First-principles data

* wurtzite gallium nitride, Fe–B defect pair (Fe_Ga–B_Ga), charge 0, C1 symmetry: r²SCAN mean B–N distance (defect B to 4 N neighbours) 1.663 Å, net spin magnetic moment 5 μ_B